* LaAu2ZnSb (P4/nmm): DFT (PBEsol) (remark: doubtful) D(E) averaged from about 0.2 eV below to about 0.2 eV above E$_{F}$ 0.358 states/eV per atom
* tetragonal Sc$_{3}$Zn$_{2}$In (P4/mmm, no. 123): DFT (PBEsol) D(E) averaged from about 0.2 eV below to about 0.2 eV above E$_{F}$ 0.816 states/eV per atom, G$_{VRH}$ 44.43 GPa, Hill Young's modulus E$_{H}$ 112.6 GPa, single-crystal elastic constant C11 114.1 GPa, single-crystal elastic constant C12 59.46 GPa, single-crystal elastic constant C13 68.86 GPa
* orthorhombic Au$_{6}$GaBi (Pmm2, no. 25): hybrid DFT (HSE06) D(E) averaged from about 0.2 eV below to about 0.2 eV above E$_{F}$ 0.232 states/eV per atom
* orthorhombic Hf$_{4}$TiMo (Amm2, no. 38): DFT (PBEsol) D(E) averaged from about 0.2 eV below to about 0.2 eV above E$_{F}$ 1.235 states/eV per atom
* ε-Ag3Sn (Pmmn), -2% biaxial strain in the (100) plane: DFT (r2SCAN) D(E) averaged from about 0.2 eV below to about 0.2 eV above E$_{F}$ 0.253 states/eV per atom, strain energy E$_{s}$ 5.960 meV atom⁻¹, average of the two in-plane principal stresses (tension taken as positive) -2.528 GPa
* rhombohedral Ti$_{2}$SbBi (R$\bar{3}$m, no. 166): rSCAN D(E) averaged from about 0.2 eV below to about 0.2 eV above E$_{F}$ 0.884 states/eV per atom, average Fermi velocity 2.361 10⁵ m/s
* PtCoGeSi (Pm): BLYP D(E) averaged from about 0.2 eV below to about 0.2 eV above E$_{F}$ 0.327 states/eV per atom
* monoclinic Ni$_{2}$Ag$_{2}$Cu$_{3}$Al$_{3}$ (Cm, no. 8), at 3 GPa: DFT (r2SCAN) D(E) averaged from about 0.2 eV below to about 0.2 eV above E$_{F}$ 0.366 states/eV per atom
* monoclinic CrV$_{3}$P$_{4}$ (Pm, no. 6), -1% biaxial strain in the (001) plane: hybrid DFT (HSE06) (remark: doubtful: the average over energy may be far from the value at the Fermi level itself, and can even change the other way) D(E) averaged from about 0.2 eV below to about 0.2 eV above E$_{F}$ 0.356 states/eV per atom
* cubic RhPtAgAl (F$\bar{4}$3m, no. 216), at 15 GPa: TM D(E) averaged from about 0.2 eV below to about 0.2 eV above E$_{F}$ 0.564 states/eV per atom, average Fermi velocity 4.511 10⁵ m/s
* rhombohedral YCuO$_{3}$ (R$\bar{3}$c, no. 167), +0.8% biaxial strain in the (0001) plane: DFT (PBEsol) D(E) averaged from about 0.2 eV below to about 0.2 eV above E$_{F}$ 0.252 states/eV per atom, strain energy E$_{s}$ 1.208 meV atom⁻¹, average of the two in-plane principal stresses (tension taken as positive) 2.688 GPa
* tetragonal Ca$_{5}$Al$_{4}$Sn (P4/mmm, no. 123): hybrid DFT (HSE06) D(E) averaged from about 0.2 eV below to about 0.2 eV above E$_{F}$ 0.358 states/eV per atom
* tetragonal PuNTe (P4/nmm, no. 129): MS0 D(E) averaged from about 0.2 eV below to about 0.2 eV above E$_{F}$ 1.470 states/eV per atom, near-E$_{F}$ spin polarization 76.89 %, highest spin moment of any atom 3.974 Bohr magnetons
* orthorhombic Ru$_{3}$Ir$_{4}$Co (Amm2, no. 38), +3% uniaxial strain along [100], other dimensions held: DFT (PBEsol) D(E) averaged from about 0.2 eV below to about 0.2 eV above E$_{F}$ 1.127 states/eV per atom, strain energy E$_{s}$ 20.57 meV atom⁻¹, σ (uniaxial, tension positive) 15.79 GPa
* cubic CoNiAl$_{2}$ (Fm$\bar{3}$m, no. 225): DFT (PBEsol) D(E) averaged from about 0.2 eV below to about 0.2 eV above E$_{F}$ 0.722 states/eV per atom, near-E$_{F}$ spin polarization -10.24 %, highest spin moment of any atom 0.244 Bohr magnetons
* CrFePt6 (P4/mmm), -1.6% biaxial strain in the (110) plane: DFT (PBEsol) D(E) averaged from about 0.2 eV below to about 0.2 eV above E$_{F}$ 1.244 states/eV per atom, near-E$_{F}$ spin polarization 25.50 %, highest spin moment of any atom 3.219 Bohr magnetons, strain energy E$_{s}$ 8.469 meV atom⁻¹, average of the two in-plane principal stresses (tension taken as positive) -6.008 GPa